Simulation summary

ZrMoSi (zirconium molybdenum silicide) (space group Pnma), (100) surface, 3.5 Å slab; r2SCAN; specific surface energy 2.73 J/m2
ordered In0.25Ga0.75Sb (space group Pmm2); HISS; calculated largest gap near E_F 0.793 eV; calculated energy of the lowest unoccupied state relative to the highest occupied state 0.793 eV; vs experiment: In0.25Ga0.75Sb (alloy, F-43m): band gap 0.5 eV (polycrystal, 300 K, electrical and optical)
molybdenum diarsenide (space group C2/m); PBEsol; density of states N(E) averaged over approximately E_F ± 0.4 eV 0.389 states/eV per atom
YAsS4 (space group P-1), free-standing 2D crystal, thickness 1 layer; HSE12; ionisation energy 7.65 eV
LuAlB2O6 (space group R-3), Sn substituting for Al, 1 in 4; PBEsol; energy of substitution 6.00 eV
AgAl3As2Te2 (space group P-4m2), zinc-on-silver substitution, 1 out of 4; HSE06 (remark: doubtful: it includes the strain energy of another functional's geometry); energy of substitution 0.88 eV
K2SnBr4 (potassium tin bromide) (space group C2/m), (110) surface, 8.1 Å slab; PBEsol; electron affinity 2.92 eV
Sr-Hf-Ir-Al compound SrHfIr2Al (space group I-4m2), neutral iridium-site vacancy, 25-atom simulation cell; LDA; density of states N(E) averaged over approximately E_F ± 0.4 eV 0.557 states/eV per atom
wurtzite zinc telluride (space group P63mc), tin-on-tellurium substitution, 1 out of 18; r2SCAN+SOC (remark: doubtful: it includes the strain energy of another functional's geometry); energy of substitution 2.90 eV
In2Ga5Sb7 (indium gallium antimonide) (space group I-4m2), silicon-on-gallium substitution (site 1 of 3), 1 out of 10; PET-MAD-S 1.6 (machine-learned potential); energy of substitution 1.14 eV
La-Sc-Ga compound LaSc2Ga4 (space group Immm), (010) surface, 8.3 Å slab; HSE06; calculated band-gap energy 0.00 eV
Sr-Ca-Zn compound SrCa3Zn (space group Cm), (010) surface, 6.2 Å slab; AM05 (remark: doubtful: it includes the strain energy of another functional's geometry); specific surface energy 0.76 J/m2
Ag2ClF2(001) (space group Fddd), 9.5 Å slab; HSE06 (remark: doubtful: it includes the strain energy of another functional's geometry); specific surface energy 0.08 J/m2
RuCo2GeSi2(110) (space group P4mm), 6.1 Å slab; HISS; magnetic moment per atom 0.38 μB per atom
IrCo2NiGa4 (space group R-3m), (10-10) surface, 3.6 Å film; r2SCAN+rVV10; work function 4.47 eV
CaPtP (calcium platinum phosphide) (space group P63/mmc); PBEsol; density of states N(E) averaged over approximately E_F ± 0.2 eV 0.490 states/eV per atom; G_Hill 38.98 GPa; E_VRH 103.6 GPa; elastic stiffness constant C11 212.6 GPa; elastic stiffness constant C12 141.0 GPa; elastic stiffness constant C13 49.11 GPa